Calculated properties

clean Pt(111) compared with amorphous SiO2 with an OH density of 4.1 nm⁻², initial uptake of bis(cyclopentadienyl)ruthenium with no inhibitor, precursor at 10 Pa
functional: transition-state theory on r²SCAN+rVV10 (no better than guessing on published processes)
remark: this method missed its lab check on sticking probabilities; first steps on ideal surfaces, not a film's selectivity; one patch of a glass that a learned potential made; the slab has a lower form; this approach missed its lab check on selectivity; uptake on Pt(111) may be too high
log10(R_Pt(111)/R_SiO2) for uptake at 150 °C: 18.2
log10(R_Pt(111)/R_SiO2) for uptake at 250 °C: 14.6
log10(R_Pt(111)/R_SiO2) for uptake at 350 °C: 12.2